Calculated properties

formula; case; functional; remark; initial-state contribution to the Ga 1s binding energy shift from the average over Ga atoms in the defect-free film [eV]; initial-state gallium 1s core-electron binding energy minus that of the same atom without the defect [eV]
InGaZnO4 (amorphous, low density, 5.24 g/cm³); "Ga atom (bonded to 4 O; 2.53 Å from the defect) at an O vacancy (charge +2; the missing O was bonded to 2 Ga and 2 Zn; nearest metals Zn at 1.8 Å, Zn at 2.5 Å, Ga at 2.5 Å, Ga at 2.6 Å and Zn at 3.5 Å)"; r2SCAN meta-GGA; "not checked against measurements; a learned potential made the glass; includes a lasting rearrangement of the glass; without the cell's charged background, about 0.2 eV higher per unit of positive charge; with the core hole its sign may differ"; -0.01; 0.00